Computed values

crystal, symmetry, case, method, formation energy per atom [eV/atom], experiment
Ga₆Se, "P4/mmm, #123", -, r2SCAN meta-GGA, 0.12, -
Lu₈Zr₂V₂Mo₃Fe₁₅, "R3̄m, #166", -, r2SCAN meta-GGA, -0.05, -
CoInIrS4, Imma, -, r²SCAN+rVV10, -0.56, -
NaBaZnInO₄, "I4̄, #82", -, r²SCANh, -1.95, -
CuZn₂AlTe₄, "I4̄2m, #121", -, BEEF-vdW, -0.41, -
MgMn₄Ge₃, "Cmmm, #65", -, r2SCAN meta-GGA, -0.08, -
Zn₂BeTe₃, "P3₁, #144", -, r²SCAN+rVV10, -0.50, -
Cu₃As, "Cmcm, #63", spin-restricted, r²SCAN+rVV10, 0.01, Cu3As (phase not stated): formation enthalpy = -11.715 kJ/mol (298.15 K)
nevskite (BiSe), -, -, r²SCAN+rVV10, -0.36, "formation enthalpy = -48.1 kJ/mol (298.15 K, direct synthesis calorimetry)"
KBaRuH₆, "I4̄m2, #119", -, r2SCAN meta-GGA, -0.38, -
Sc2CoSi2, C2/m, -, r2SCAN meta-GGA, -0.82, -
LiSc₂CuGaH, "P4/nmm, #129", -, r2SCAN meta-GGA, -0.46, -
Zr₂Mn₅Sn₃, "P4mm, #99", -, r2SCAN meta-GGA, -0.17, -
CaV₂O₆, "Cmce, #64", -, r²SCAN+rVV10, -2.85, "CaV2O6 (C2/m): formation enthalpy = -2329.3 kJ/mol (single crystal, 298 K)"
Sr2Y2O5, P21/m, -, r2SCAN meta-GGA, -3.45, -
La2Mg3Ge3, Im-3m, no spin, r2SCAN meta-GGA, -0.37, -